We ran r2SCAN ΔSCF on r2SCAN+rVV10 geometries on a surface Ge atom (bonded to 3 Ge, and to Cl of the adsorbate; 0.6 Å below the adsorbate-free surface's top heavy atom) beside intact adsorbed AlMe2Cl on bare Ge(100) in the p(2×2) buckled-dimer reconstruction (adsorption density 0.78 nm⁻²) (remark: its lab check passed, but had no case like this; a 3p hole stands in for the 3d one; at best metastable, as a reacted form is lower) and found that its Ge 3d5/2 binding energy (referenced to the vacuum level of the adsorbate-free surface, calibrated to one measured line) is 34.16 eV, its E_B(Ge 3d5/2) − E_B(substrate Ge 3d5/2) is 0.36 eV, its Ge 3d5/2 core-level shift excluding final-state screening, relative to the same line of the substrate is 0.26 eV and its relaxation contribution to the Ge 3d5/2 chemical shift with respect to the substrate peak is 0.10 eV.